PBE run on LaCuOS (11-20) [P-6m2, hexagonal], 8.0 Å thick film finished: surface energy per unit area = 0.2 J/m²
SevenNet-l3i5+D3(BJ) (machine-learned potential) run on GdY2N3 (11-20) [P-3m1, trigonal], 3.4 Å thick film finished: surface energy per unit area = 1.6 J/m²